Calculated properties

Compound	System	Method	Remark	Difference in gas-referenced transition-state energy between the covered and clean surfaces (covered − clean) [eV]
elementary step CH3CH2OH* → CH3CHOH* + H* on CH2CHCHCH2-covered Ru(0001) with 2.0 preadsorbed CH2CHCHCH2 per nm²	simulation cell of 1.02 nm² in the surface plane	RPBE//rev-vdW-DF2	it binds differently on the clean surface	0.38
reaction Ir(CH2CHCHCH2)(Cp)* → Ir(CH2CHCHCH2)* + (Cp)* on Ir(111) precovered with 5.6 CO per nm²	simulation cell of 1.61 nm² in the surface plane	rev-vdW-DF2	this method missed its lab check on clean surfaces' barriers; the saddle is mainly another motion than the bond's breaking; the clean surface's value is doubtful	0.23
elementary step N2O* → NO* + N* on (CH3)3CN-covered Mo(110) with 2.9 preadsorbed (CH3)3CN per nm²	simulation cell of 1.75 nm² in the surface plane	rev-vdW-DF2	this method missed its lab check on clean surfaces' barriers; the clean surface's cell may differ in width; the clean surface's value is doubtful	0.03